Within HSE, tetragonal Ca14HgCdO16 in P4/mmm is found to have a calculated energy gap including spin-orbit interaction of 2.74 eV, a calculated density of 4.26 g/cm^3 and an energy relative to the most stable decomposition products of 22 meV atom⁻¹.

monoclinic Rb2Sn2Te3 in C2/c was studied in an optimally tuned hybrid (PBE-based, with a spin-orbit correction), where its min. direct gap minus E_g (optimally tuned hybrid DFT) equals 0.00 eV.

Within r²SCAN, the (110) surface plane of tetragonal InAlBi2 in I-42d is found to have a surface energy of 0.39 J/m2.

Within r²SCAN, Rh2Sn in Pnma is found to have an E_f of -0.37 eV/atom.

Within r²SCAN, a neutral missing Ni atom (v_Ni) in D024 TiNi3 is found to have a vacancy-induced change in total magnetic moment of 0.00 μ_B.

monoclinic Zr2CoP in P21/m was studied in r²SCAN+rVV10, where its calculated electronic band gap equals 0.00 eV.

Within r²SCAN, hexagonal Zr5AuSb3 in P63/mcm (spin-unpolarized) is found to have an E_f of -0.83 eV/atom.

The (100) surface plane of tetragonal Ca2LaSnN in P4/mmm was studied in r²SCAN, where its surface energy equals 1.07 J/m2.

Within r²SCANh, rhombohedral CdIn4As4Se in R3m is found to have an atomic volume of 28.3 Å3/atom.

Ba2Sc2Ge2O in I4/mmm was studied in r²SCAN+rVV10, where its calculated density equals 5.10 g/cm^3, its energy relative to the most stable decomposition products equals -37 meV atom⁻¹, its atomization energy per atom equals 4.99 eV/atom and its electronic DOS g(E_F) equals 0.01 per eV per atom.

In7Te10 in R32 (elements: metals) was studied in r²SCAN, where its minimum site-exchange energy of two unlike atoms equals 2.17 eV.

Within r²SCAN, monoclinic Nd2OsSi2 in C2/m (remark: 4f moments left out; the magnetic order is undecided) is found to have a total magnetic moment per atom of 0.07 μ_B/atom.

rhombohedral Sc5Zr3N8 in R-3m was studied in a search for other structures (r²SCAN, from learned potentials' guesses), where its energy difference E(lowest other structure found) − E(crystal) equals -5 meV atom⁻¹.

tetragonal MgCdSn2P4 in I-4 was studied in r²SCAN+rVV10, where its calculated density equals 4.14 g/cm^3, its energy relative to the most stable decomposition products equals -1 meV atom⁻¹ and its atomization energy per atom equals 3.32 eV/atom.

Within r²SCAN, Ta5B6 in Cmmm is found to have a total magnetic moment per atom of 0.00 μ_B/atom.

orthorhombic La2HfSe5 in Pnma was studied in r²SCAN, where its bulk elastic modulus equals 69 GPa.

Within r²SCAN, defect chalcopyrite ZnGa2Te4 in I-4 is found to have an atomic volume of 30.8 Å3/atom.

rhombohedral Bi2SbTe in R-3m was studied in r²SCAN, where its atomic volume equals 32.9 Å3/atom.

Within r²SCAN, against HSE06's band edges, K incorporated on the Pb sublattice (K_Pb) in monoclinic Pb4TiO6 in Cc is found to have a donor level below the CBM of 2.41 eV, an E_A − E_V of 0.90 eV, an ionisation energy of the defect's deepest level with respect to the closer band edge of 0.90 eV, a defect PL peak position of 1.65 eV and a classical capture barrier of 0.82 eV.

Within RPBE, the (10-12) surface plane of C14 PrOs2 (slab: large) is found to have a RPBE ΔE_ads(*N) of -1.97 eV, a RPBE ΔE_ads(*O) of -1.48 eV and a RPBE adsorption energy difference E_ads(N) − E_ads(O) of -0.49 eV.

Within r²SCAN+rVV10, tetragonal germanium diselenide in P42/nmc is found to have a modulus of rigidity of 16 GPa and a modulus of elasticity of 40 GPa. Experiment gives GeSe2 (amorphous) a shear modulus of 10 GPa and a Young's modulus of 27.5 GPa.

Within r²SCAN, the (101) surface plane of orthorhombic La2Pt3GaSi4 in Ibam is found to have a surface energy of 1.24 J/m2.

LaRhSi3 in I4mm was studied in r²SCAN, where its total magnetic moment per atom equals 0.00 μ_B/atom.

Within r²SCAN, interstitial P in Pd3Te4 in C2/m is found to have a change in total magnetic moment of the cell on adding one P atom of 0.00 μ_B.